DFT results

* ordered AlTa₀.₅Nb₀.₅O₄ in Cm: LDA me* 1.49 m0
* TaNbO₅ in P2/m, (100) biaxial strain, ε = +0.5%: r2SCAN (remark: doubtful) me* 0.70 m0
* MgCd₂Zn₃O₆ in Cm, (100) biaxial strain, ε = +3.6%: r2SCAN me* 0.18 m0
* sodium thioarsenite (Na₃AsS₃) in R3c: PBEsol me* 1.04 m0
* CdInAlO4 in R3m: PBEsol me* 0.22 m0
* zirconium germanate (ZrGeO₄) in R3̄m, +2.4% shear deformation between [11̄00] and [0001]: r2SCAN me* 0.73 m0
* β-sodium disulfide, (0001) biaxial strain, ε = +3%: GLLB-SC me* 0.68 m0
* VNbO₅ in Pm, (001) biaxial strain, ε = -0.8%: PBE me* 0.98 m0
* CaSnCl₄ in P4/nmm, at p = 4 GPa: rev-vdW-DF2 me* 0.52 m0
* tantalum pentoxide (Ta₂O₅) in Pbam, +2.4% shear deformation between [100] and [010]: PBEsol me* 0.69 m0
* PbGe₂SiO₈ in Cmmm: PBE me* 0.19 m0
* Mg2SSe in R3m: PBEsol me* 0.22 m0
* Mo4SSe7 in Pm, +1.5% biaxial strain in the (001) plane: PBE+D3(BJ) (remark: doubtful) me* 0.63 m0
* Li₆ZnS₄ in P6₃mc: r2SCAN+D3(BJ) me* 0.37 m0
* wolframite nickel tungstate: PBEsol me* 0.84 m0
* BaSrHf2O6 in P4/mmm, +1.6% biaxial strain in the (110) plane, other dimensions held: RPBE me* 0.51 m0